When Mg2ZnTe3 [Cc] (temperature: 300, mass of: Zn, mass: 24.3) is calculated with Boltzmann equation in the hybrid HSE06, with Zn's mass set to 24.3, the four-phonon scattering fraction for heat-carrying phonons at room temperature (BTE, HSE06, one element's mass changed) is 16.9 %, the Λ$_{50}$% of κ$_L$ accumulation (300 K, BTE, HSE06, one element's mass changed) is 228.9 nm, the HSE06 phonon BTE thermal conductivity in the a direction at room temperature with a modified mass for one atomic species is 13.65 W m-1 K-1, the HSE06 phonon thermal conductivity in the b direction at room temperature from Boltzmann transport theory with one element's mass artificially altered is 11.78 W m-1 K-1 and the c-axis κ$_L$ at room temperature (HSE06, phonon BTE, one element's mass modified) is 13.53 W m-1 K-1.